Simulation summary

[rev-vdW-DF2] V_Te–N_Te vacancy–substitution complex, coplanar, in isolated monolayer 2H-MoTe2 (remark: not checked against measurements): formation energy when neutral (from N2 gas and solid Te) = 2.99 eV
[r²SCAN+rVV10] adatom of H on free-standing monolayer MoS2 (2H) under 4% biaxial tension (remark: depends on the cell's size; not checked against measurements): formation energy when neutral (from H2 gas) = 1.16 eV
[HSE06] Ru_W with an adjacent S vacancy in freestanding single-layer 2H-WS2 (remark: a hybrid suits the metal reservoir poorly; a lower bound, as the guest's own compounds aren't counted; not checked against measurements): formation energy when neutral (W-rich, with Ru from hcp Ru) = 2.75 eV, formation energy when neutral (S-rich, with Ru from hcp Ru) = 1.38 eV
[r²SCAN+rVV10] substitutional Ge on the Se site in freestanding 2H-WSe2 monolayer (remark: not checked against measurements): formation energy when neutral (from diamond-structure Ge and solid Se) = 3.30 eV
[r²SCAN+rVV10] C_Se in free-standing monolayer InSe (remark: a lower bound, as the guest's own compounds aren't counted; not checked against measurements): formation energy when neutral (In-rich, with C from graphite) = 3.75 eV, formation energy when neutral (Se-rich, with C from graphite) = 4.95 eV
[r²SCAN+rVV10] vacancy of Mo beside an adatom of H in free-standing monolayer 2H-MoSe2 (remark: a lower bound, as the guest's own compounds aren't counted; not checked against measurements): formation energy when neutral (Mo-rich, with H from H2 gas) = 5.78 eV, formation energy when neutral (Se-rich, with H from H2 gas) = 3.74 eV
[r²SCAN+rVV10] free-standing hexagonal BN monolayer with one B atom replaced by Cu (remark: depends on the cell's size; a lower bound, as the guest's own compounds aren't counted; not checked against measurements): formation energy when neutral (B-rich, with Cu from fcc Cu) = 7.58 eV, formation energy when neutral (N-rich, with Cu from fcc Cu) = 4.89 eV
[HSE06] O adsorbed on free-standing single-layer GaS (remark: the same atoms are lower as another defect; not checked against measurements): formation energy when neutral (from O2 gas) = -0.06 eV